w-aluminum nitride, Si–vacancy complex (Si_Al–V_Al), charge -1, spin 1/2, about C1 symmetry, nucleus: Al with 4 N at 1.89 to 1.90 Å, 4.62 Å from the atom with the most spin
functional: PBEsol on HSE06 geometries
²⁷Al CQ: 1.72 MHz
atomic spin population (Voronoi partitioning): 0.004 electrons